First-principles data

Rb3Lu2InO6 in C2/m | HSE06 | calculated VBM–CBM gap: 4.44 eV
NbTaN3 in Pnma, orthorhombic | r2SCAN | D_calc: 10.52 g/cc | energy above the lowest-energy combination of other phases: 61 meV atom⁻¹ | atomisation energy per atom: 6.94 eV atom⁻¹ | total DOS at the Fermi energy: 0.24 per eV per atom
C5H4OS2Br2 in C2/c, monoclinic | r²SCAN+D4 | magnetization M: 0.00 Bohr magnetons per atom
CuAc2O4 in I4/mmm, tetragonal | HSE06 | calculated VBM–CBM gap: 3.15 eV
NiBe2 in Fd-3m | r2SCAN | D_calc: 5.11 g/cc | atomisation energy per atom: 4.38 eV atom⁻¹ | total DOS at the Fermi energy: 0.606 per eV per atom
WK2O4 in C2/m, monoclinic | r2SCAN | D_calc: 4.23 g/cc | energy above the lowest-energy combination of other phases: -105 meV atom⁻¹ | atomisation energy per atom: 5.38 eV atom⁻¹; vs experiment: density = 4.208 g/cm³ (monoclinic)
Al4Fe16Nb6Si3 in I4/mmm, tetragonal | r2SCAN | maximum local magnetic moment: 2.49 μ_B | volume magnetization μ0M: 0.00 T | unsigned degree of spin polarisation at EF: 0.0 % | E(lowest non-FM order) − E(FM): -10 meV per magnetic atom
Mn9Al in Pmc21 | r2SCAN | maximum local magnetic moment: 3.77 μ_B | volume magnetization μ0M: 0.00 T | unsigned degree of spin polarisation at EF: 0.0 % | E(lowest non-FM order) − E(FM): -173 meV per magnetic atom